Calculations on a Ga atom (bonded to 4 O; 3.84 Å from the defect) at an O vacancy (charge 0; the missing O was bonded to 3 Ga; nearest metals Ga at 1.5 Å, Ga at 1.5 Å, Ga at 3.4 Å, Ga at 3.7 Å and Ga at 3.7 Å) in amorphous In-Ga oxide (In:Ga = 1:5) with r²SCAN (remark: not checked against measurements; a learned potential made the glass; includes a lasting rearrangement of the glass; with the core hole its sign may differ) yield an initial-state Ga 1s binding-energy shift (relative to its element's mean in the defect-free film) of 0.64 eV and an initial-state Ga 1s binding-energy shift (relative to the same atom without the defect) of 0.55 eV.
With rev-vdW-DF2, we obtain for dissociation of adsorbed SiH3Cl into SiH3* and Cl* on the Ru/Si-terminated (110) surface of CsCl-type RuSi at an extra Si precoverage of 14.4 nm⁻² (lateral cell area: 0.97 nm²) (remark: this method missed its lab check on clean surfaces' barriers; it binds differently on the clean surface) an energy of the transition state less that on the clean surface, both relative to the gas of 1.42 eV.